Simulation summary

hexagonal La2O3, interstitial Ni atom (Ni_i); DD-RSH-CAM (remark: a lower state may be missing; less sure for a partly filled d or f shell; r2SCAN misplaces the host's 4f levels; the host's gap may be too wide; this method missed its lab check); trap level E_t − E_v (4+/2+): 1.05 eV; trap depth E_c − E_t (4+/2+): 5.23 eV; trap level E_t − E_v (2+/+): 4.31 eV; trap depth E_c − E_t (2+/+): 1.97 eV; trap level E_t − E_v (+/0): 4.95 eV; donor ionization energy (+/0): 1.33 eV
wurtzite GaN (P63mc), F on N's site; r2SCAN with HSE06 band edges (remark: the host's gap may be too narrow); trap level E_t − E_v (2+/0): 2.66 eV; trap depth E_c − E_t (2+/0): 0.56 eV
AlSb (F-43m), interstitial Fe; DD-RSH-CAM (remark: a lower state may be missing; spin-orbit coupling matters here, and is left out; less sure for a partly filled d or f shell; this method missed its lab check); trap level E_t − E_v (+/0): 1.36 eV; donor ionization energy (+/0): 0.43 eV
(CO)_Se substitutional defect in an isolated InSe monolayer; HSE06 (remark: the same atoms are lower as another defect; such values missed their lab check); trap level E_t − E_v (+/0): 0.83 eV; donor ionization energy (+/0): 1.44 eV; Fermi-level position of the +1/0 charge-state transition, with the vacuum level as zero: -5.60 eV; acceptor ionization energy (0/−): 2.29 eV; trap depth E_c − E_t (0/−): -0.02 eV; Fermi-level position of the 0/-1 charge-state transition, with the vacuum level as zero: -4.14 eV